Simulation summary

Calculations on the Pm-3m ruthenium aluminide (110)/P-4m2 AlInAs2(100) [zincblende (110)] interface with r²SCAN+rVV10 yield a d_min (film–substrate) of 2.43 Å and an interface dipole of 0.30 eV.
With r²SCAN with hybrid band edges, we obtain for a gallium nitride channel with an a-In0.6La0.4O1.5 dielectric (remark: a learned potential made the glass) a hole injection barrier of 1.02 eV.
Calculations on the P63/mmc Zr2InN(0001)/P-3m1 platinum disulfide (0001) interface with r²SCAN+rVV10 yield a d_min (film–substrate) of 2.50 Å and an interface dipole of -0.94 eV.
Calculations on a SiGe channel with an a-Hf0.8Si0.2O2 dielectric with DFT (r2SCAN) (remark: a learned potential made the glass; this method failed its lab check) yield an insulator mass density ρ of 7.285 g/cm^3 and an insulator's high-frequency relative permittivity ε_∞ of 3.510.
Calculations on Pm-3m lead titanate (100) with a Fm-3m yttrium nitride (100) overlayer with r²SCAN+rVV10 with HSE06 band edges yield a valence band offset of YN with respect to PbTiO3 of 0.98 eV and a conduction band offset of YN with respect to PbTiO3 of -0.67 eV.
With r²SCAN+rVV10, we obtain for the R-3c lanthanum aluminate (11-20)/R3m germanium telluride (11-20) interface a work of separation per unit area of 0.59 J m⁻², a d_min (film–substrate) of 2.00 Å and an interface dipole of -0.72 eV.
With r²SCAN+rVV10 with HSE06 band edges, we obtain for vanadium(110) on a lanthanum scandate (001) substrate an n-type Schottky barrier height of 1.13 eV.
With DFT (r2SCAN), we obtain for aluminum nitride (000-1) covered by Y5Ge3 an interfacial energy γ of 1.54 J m⁻².
Calculations on In0.125Ga0.875Sb/Al0.875Ga0.125Sb on InAs(001) with HSE06 + SOC yield a conduction band offset of Al0.875Ga0.125Sb with respect to In0.125Ga0.875Sb of 0.457 eV, a valence band offset of In0.125Ga0.875Sb with respect to Al0.875Ga0.125Sb of 0.433 eV, a theoretical bandgap of In0.125Ga0.875Sb of 0.468 eV and a theoretical bandgap of Al0.875Ga0.125Sb of 1.358 eV.
Calculations on P42/mnm magnesium fluoride (101) with a P63mc indium nitride (10-10) overlayer with r²SCAN+rVV10 with HSE06 band edges yield a valence band offset of InN with respect to MgF2 of 4.40 eV and a conduction band offset of InN with respect to MgF2 of -4.55 eV.
Calculations on bilayer TaNiTe2 with r²SCAN+rVV10 yield a layer-breathing force constant per unit area (K_z) of 61.9 GPa/nm, an in-plane interlayer spring constant per unit area (k_∥) of 16.8 GPa/nm and a van der Waals gap (nucleus to nucleus) of 2.697 Å.
Calculations on Cmc21 Gd3GaO6(110) on F-43m GaSb(110) with r²SCAN+rVV10 with HSE06 band edges (remark: 4f levels left out) yield a valence band offset of Gd3GaO6 with respect to GaSb of -2.56 eV and a conduction band offset of Gd3GaO6 with respect to GaSb of 2.15 eV.